C<sub>13</sub>H<sub>9</sub>N<sub>3</sub>O<sub>6</sub>S<sub>4</sub> (space group #2) by r²SCAN+rVV10 → DOS effective mass m<sub>d</sub>* of the conduction band 12 mₑ, effective conduction band density of states (300 K) 1e+21 cm^-3, energy separation to the next conduction band 0.00 eV, hole effective mass 6.3 mₑ, hole density-of-states effective mass 4.3 mₑ, valence-band effective DOS at 300 K 2.2e+20 cm^-3
CsYTe4 (space group P4/nbm) by r²SCAN+rVV10 → DOS effective mass m<sub>d</sub>* of the conduction band 2.4 mₑ, effective conduction band density of states (300 K) 9.5e+19 cm^-3, energy separation to the next conduction band 0.18 eV, hole effective mass 0.39 mₑ, hole density-of-states effective mass 0.93 mₑ, valence-band effective DOS at 300 K 2.3e+19 cm^-3
Rb<sub>2</sub>Cd<sub>2</sub>Po<sub>2</sub>S (space group #12) by r²SCAN+rVV10 → DOS effective mass m<sub>d</sub>* of the conduction band 0.16 mₑ, effective conduction band density of states (300 K) 1.7e+18 cm^-3, energy separation to the next conduction band 1.11 eV, hole effective mass 0.66 mₑ, hole density-of-states effective mass 1.8 mₑ, valence-band effective DOS at 300 K 6.1e+19 cm^-3
Fr2AgCl7 (space group I4/mmm) by r²SCAN+rVV10 → DOS effective mass m<sub>d</sub>* of the conduction band 2.0 mₑ, effective conduction band density of states (300 K) 7.3e+19 cm^-3, energy separation to the next conduction band 1.61 eV, hole effective mass 2.2 mₑ, hole density-of-states effective mass 9.7 mₑ, valence-band effective DOS at 300 K 7.6e+20 cm^-3
SrB<sub>2</sub>TeO<sub>6</sub> (space group #148) by r2SCAN → DOS effective mass m<sub>d</sub>* of the conduction band 2.2 mₑ, effective conduction band density of states (300 K) 8.4e+19 cm^-3, energy separation to the next conduction band 0.94 eV, hole effective mass 4.1 mₑ, hole density-of-states effective mass 9.4 mₑ, valence-band effective DOS at 300 K 7.3e+20 cm^-3
BaSr<sub>2</sub>Hf<sub>2</sub>O<sub>7</sub> (space group #139) by r2SCAN → DOS effective mass m<sub>d</sub>* of the conduction band 0.99 mₑ, effective conduction band density of states (300 K) 2.5e+19 cm^-3, energy separation to the next conduction band 0.16 eV, hole effective mass 1.9 mₑ, hole density-of-states effective mass 3.1 mₑ, valence-band effective DOS at 300 K 1.4e+20 cm^-3
CaGa<sub>2</sub>O<sub>4</sub> (monocalcium gallate) (space group #57) by r2SCAN → DOS effective mass m<sub>d</sub>* of the conduction band 0.33 mₑ, effective conduction band density of states (300 K) 4.7e+18 cm^-3, energy separation to the next conduction band 1.60 eV, hole effective mass 6.4 mₑ, hole density-of-states effective mass 7.8 mₑ, valence-band effective DOS at 300 K 5.5e+20 cm^-3
Li2PbNiO4 (space group Imma) by r²SCAN+U → DOS effective mass m<sub>d</sub>* of the conduction band 0.45 mₑ, effective conduction band density of states (300 K) 7.5e+18 cm^-3, separation between the lowest conduction band and the next one of the same spin 1.40 eV, hole effective mass 2.1 mₑ, hole density-of-states effective mass 6.6 mₑ, valence-band effective DOS at 300 K 4.2e+20 cm^-3
Sr<sub>2</sub>BeSi<sub>2</sub>O<sub>7</sub> (space group #113) by r2SCAN → DOS effective mass m<sub>d</sub>* of the conduction band 0.46 mₑ, effective conduction band density of states (300 K) 7.9e+18 cm^-3, energy separation to the next conduction band 1.33 eV, hole effective mass 5.0 mₑ, hole density-of-states effective mass 12 mₑ, valence-band effective DOS at 300 K 1.1e+21 cm^-3
BaCaSi (space group P4/nmm) by r2SCAN → DOS effective mass m<sub>d</sub>* of the conduction band 0.24 mₑ, effective conduction band density of states (300 K) 2.9e+18 cm^-3, energy separation to the next conduction band 0.87 eV, hole effective mass 1.0 mₑ, hole density-of-states effective mass 1.7 mₑ, valence-band effective DOS at 300 K 5.6e+19 cm^-3
LiMgInMo<sub>3</sub>O<sub>12</sub> (space group #2) by r2SCAN → DOS effective mass m<sub>d</sub>* of the conduction band 5.0 mₑ, effective conduction band density of states (300 K) 2.8e+20 cm^-3, energy separation to the next conduction band 0.02 eV, hole effective mass 25 mₑ, hole density-of-states effective mass 14 mₑ, valence-band effective DOS at 300 K 1.3e+21 cm^-3
CsVF<sub>6</sub> (cesium hexafluorovanadate(V)) (space group #166) by r2SCAN → DOS effective mass m<sub>d</sub>* of the conduction band 20 mₑ, effective conduction band density of states (300 K) 2.2e+21 cm^-3, energy separation to the next conduction band 0.00 eV, hole effective mass 7.8 mₑ, hole density-of-states effective mass 13 mₑ, valence-band effective DOS at 300 K 1.1e+21 cm^-3
HfVF<sub>6</sub> (space group #225) by r²SCAN+U → DOS effective mass m<sub>d</sub>* of the conduction band 1.3 mₑ, effective conduction band density of states (300 K) 3.5e+19 cm^-3, separation between the lowest conduction band and the next one of the same spin 0.00 eV, hole effective mass 15 mₑ, hole density-of-states effective mass 18 mₑ, valence-band effective DOS at 300 K 1.9e+21 cm^-3
C<sub>12</sub>H<sub>11</sub>F<sub>3</sub>N<sub>6</sub> (space group #2) by r²SCAN+rVV10 → DOS effective mass m<sub>d</sub>* of the conduction band 13 mₑ, effective conduction band density of states (300 K) 1.2e+21 cm^-3, energy separation to the next conduction band 0.01 eV, hole density-of-states effective mass 19 mₑ, valence-band effective DOS at 300 K 2.1e+21 cm^-3, energy separation between the two highest valence bands 0.00 eV
AgScW<sub>2</sub>O<sub>8</sub> (space group #15) by r2SCAN → DOS effective mass m<sub>d</sub>* of the conduction band 3.1 mₑ, effective conduction band density of states (300 K) 1.3e+20 cm^-3, energy separation to the next conduction band 0.23 eV, hole effective mass 5.0 mₑ, hole density-of-states effective mass 7.0 mₑ, valence-band effective DOS at 300 K 4.6e+20 cm^-3
CdIn2Po4 (space group I-4) by r²SCAN+rVV10 → DOS effective mass m<sub>d</sub>* of the conduction band 0.042 mₑ, effective conduction band density of states (300 K) 2.1e+17 cm^-3, energy separation to the next conduction band 1.10 eV, hole effective mass 0.39 mₑ, hole density-of-states effective mass 0.90 mₑ, valence-band effective DOS at 300 K 2.1e+19 cm^-3
CdS2O6F2 (space group P-3) by r²SCAN+rVV10 → DOS effective mass m<sub>d</sub>* of the conduction band 0.68 mₑ, effective conduction band density of states (300 K) 1.4e+19 cm^-3, energy separation to the next conduction band 2.75 eV, hole effective mass 4.0 mₑ, hole density-of-states effective mass 16 mₑ, valence-band effective DOS at 300 K 1.6e+21 cm^-3
CmB3O6 (space group C2/c) by r2SCAN → DOS effective mass m<sub>d</sub>* of the conduction band 43 mₑ, effective conduction band density of states (300 K) 7.1e+21 cm^-3, separation between the lowest conduction band and the next one of the same spin 0.00 eV, hole effective mass 2.9 mₑ, hole density-of-states effective mass 2.7 mₑ, valence-band effective DOS at 300 K 1.1e+20 cm^-3
Tl2CdI2Cl2 (space group I4/mmm) by r²SCAN+rVV10 → DOS effective mass m<sub>d</sub>* of the conduction band 0.35 mₑ, effective conduction band density of states (300 K) 5.1e+18 cm^-3, energy separation to the next conduction band 1.81 eV, hole effective mass 1.4 mₑ, hole density-of-states effective mass 4.9 mₑ, valence-band effective DOS at 300 K 2.7e+20 cm^-3
K<sub>2</sub>Cr<sub>2</sub>AsSe<sub>6</sub> (space group #12) by r²SCAN+rVV10 → DOS effective mass m<sub>d</sub>* of the conduction band 2.6 mₑ, effective conduction band density of states (300 K) 1e+20 cm^-3, separation between the lowest conduction band and the next one of the same spin 1.01 eV, energy of the opposite-spin conduction band minimum above the CBM 1.75 eV, hole effective mass 0.99 mₑ, hole density-of-states effective mass 2.4 mₑ
RbTlMn<sub>2</sub>Br<sub>8</sub> (space group #147) by r²SCAN+U+rVV10 → DOS effective mass m<sub>d</sub>* of the conduction band 0.57 mₑ, effective conduction band density of states (300 K) 1.1e+19 cm^-3, separation between the lowest conduction band and the next one of the same spin 0.19 eV, hole effective mass 14 mₑ, hole density-of-states effective mass 9.3 mₑ, valence-band effective DOS at 300 K 7.1e+20 cm^-3
C<sub>12</sub>H<sub>22</sub>F<sub>3</sub>OP (space group #9) by r²SCAN+rVV10 → DOS effective mass m<sub>d</sub>* of the conduction band 11 mₑ, effective conduction band density of states (300 K) 9.7e+20 cm^-3, energy separation to the next conduction band 0.00 eV, hole effective mass 19 mₑ, hole density-of-states effective mass 14 mₑ, valence-band effective DOS at 300 K 1.3e+21 cm^-3
Co<sub>2</sub>VO<sub>3</sub>(PO<sub>4</sub>) (space group #8) by r²SCAN+U → DOS effective mass m<sub>d</sub>* of the conduction band 7.9 mₑ, effective conduction band density of states (300 K) 5.5e+20 cm^-3, separation between the lowest conduction band and the next one of the same spin 0.16 eV, energy of the opposite-spin conduction band minimum above the CBM 0.08 eV, hole effective mass 7.7 mₑ, hole density-of-states effective mass 6.9 mₑ
K<sub>2</sub>Na<sub>3</sub>TlO<sub>4</sub> (space group #58) by r2SCAN → DOS effective mass m<sub>d</sub>* of the conduction band 0.43 mₑ, effective conduction band density of states (300 K) 7e+18 cm^-3, energy separation to the next conduction band 1.13 eV, hole effective mass 5.8 mₑ, hole density-of-states effective mass 6.0 mₑ, valence-band effective DOS at 300 K 3.7e+20 cm^-3
Na<sub>2</sub>Pt(BO<sub>3</sub>)<sub>2</sub> (space group #148) by r2SCAN → DOS effective mass m<sub>d</sub>* of the conduction band 5.4 mₑ, effective conduction band density of states (300 K) 3.1e+20 cm^-3, energy separation to the next conduction band 0.55 eV, hole effective mass 2.9 mₑ, hole density-of-states effective mass 9.0 mₑ, valence-band effective DOS at 300 K 6.8e+20 cm^-3
Ag<sub>2</sub>PdCr<sub>2</sub>O<sub>6</sub> (space group #12) by r²SCAN+U → DOS effective mass m<sub>d</sub>* of the conduction band 2.0 mₑ, effective conduction band density of states (300 K) 7.2e+19 cm^-3, separation between the lowest conduction band and the next one of the same spin 0.42 eV, hole effective mass 3.2 mₑ, hole density-of-states effective mass 3.2 mₑ, valence-band effective DOS at 300 K 1.5e+20 cm^-3
C<sub>15</sub>H<sub>8</sub>BrCl<sub>2</sub>FO (space group #7) by r²SCAN+rVV10 → DOS effective mass m<sub>d</sub>* of the conduction band 10 mₑ, effective conduction band density of states (300 K) 7.9e+20 cm^-3, energy separation to the next conduction band 0.00 eV, hole effective mass 6.4 mₑ, hole density-of-states effective mass 7.8 mₑ, valence-band effective DOS at 300 K 5.4e+20 cm^-3
BaMg<sub>2</sub>Ga<sub>2</sub>N<sub>4</sub> (space group #8) by r2SCAN → DOS effective mass m<sub>d</sub>* of the conduction band 0.25 mₑ, effective conduction band density of states (300 K) 3.2e+18 cm^-3, energy separation to the next conduction band 0.91 eV, hole effective mass 2.3 mₑ, hole density-of-states effective mass 4.0 mₑ, valence-band effective DOS at 300 K 2e+20 cm^-3
Sr<sub>4</sub>PCl<sub>5</sub> (space group #71) by r²SCAN+rVV10 → DOS effective mass m<sub>d</sub>* of the conduction band 0.78 mₑ, effective conduction band density of states (300 K) 1.7e+19 cm^-3, energy separation to the next conduction band 0.63 eV, hole effective mass 1.3 mₑ, hole density-of-states effective mass 2.3 mₑ, valence-band effective DOS at 300 K 9e+19 cm^-3
CuMoO<sub>4</sub> (copper(II) molybdate) (space group #63) by r2SCAN → DOS effective mass m<sub>d</sub>* of the conduction band 19 mₑ, effective conduction band density of states (300 K) 2.1e+21 cm^-3, separation between the lowest conduction band and the next one of the same spin 0.05 eV, hole density-of-states effective mass 17 mₑ, valence-band effective DOS at 300 K 1.8e+21 cm^-3, valence-band separation E<sub>v1</sub> − E<sub>v2</sub> within the VBM spin channel 0.22 eV
PTeCl<sub>9</sub> (space group #46) by r²SCAN+rVV10 → DOS effective mass m<sub>d</sub>* of the conduction band 3.4 mₑ, effective conduction band density of states (300 K) 1.5e+20 cm^-3, energy separation to the next conduction band 0.02 eV, hole effective mass 1.8 mₑ, hole density-of-states effective mass 2.4 mₑ, valence-band effective DOS at 300 K 9.6e+19 cm^-3
Na<sub>2</sub>SO<sub>4</sub>·8H<sub>2</sub>O (space group #2) by r²SCAN+rVV10 → DOS effective mass m<sub>d</sub>* of the conduction band 0.52 mₑ, effective conduction band density of states (300 K) 9.4e+18 cm^-3, energy separation to the next conduction band 2.16 eV, hole density-of-states effective mass 29 mₑ, valence-band effective DOS at 300 K 3.9e+21 cm^-3, energy separation between the two highest valence bands 0.00 eV